[DFT-HSE06] Hf₃S₄Se₂ in P3̄m1, trigonal: calculated VBM–CBM gap = 0.8 eV
[RPBE] inverse perovskite Ba3PbO in Pm-3m: calculated VBM–CBM gap = 0.0 eV